MgRuRhSb [P4/nmm] / r²SCAN+rVV10 / total magnetic moment per atom 0.00 Bohr magnetons per atom